DFT results

reaction MoO2(acac)* → MoO(acac)* + O* on Mo(110), acac: acetylacetonate; harmonic transition-state theory on r²SCAN+rVV10//rev-vdW-DF2 (remark: the same calculation in rev-vdW-DF2 missed its lab check on barriers; the barrier may be too low, as DFT didn't follow the whole path); log10 of the rate constant of the forward reaction in s⁻¹ at 200 °C: 9.6; log10 of the rate constant of the forward reaction in s⁻¹ at 300 °C: 10.2; log10 of the rate constant of the forward reaction in s⁻¹ at 400 °C: 10.7; log10 kb (s⁻¹ per site, unit coverages) at 300 °C: 1.6
ZnInGaO4 (R3m), P on O's site, on the 3a site with 3 Ga neighbours at a mean 1.91 Å; r²SCAN with HSE06 band edges (remark: a lower state may be missing; a further charge may be stable; this method missed its lab check); max. stable charge state q: 5 e
CH3C(O)NC(a) → CH2C(O)NC(a) + H(a) on the Ru(10-15) facet; optB88-vdW//rev-vdW-DF2 (remark: not checked against measurements); reaction energy with each species adsorbed separately: -0.17 eV
bare W(110) slab, inhibitor layer of benzaldehyde (bound by benzaldehyde → C7H5O* + ½ H2), in-plane cell area 1.48 nm²; optB88-vdW//r²SCAN+rVV10 (remark: r2SCAN+rVV10 missed its lab check on layers' densities and losses); reaction energy per added molecule from 0 to 0.7 per nm²: -3.33 eV; reaction energy per added molecule from 0.7 to 1.3 per nm²: -3.45 eV; reaction energy per added molecule from 1.3 to 2 per nm²: -2.94 eV; reaction energy per added molecule from 2 to 2.7 per nm²: -1.24 eV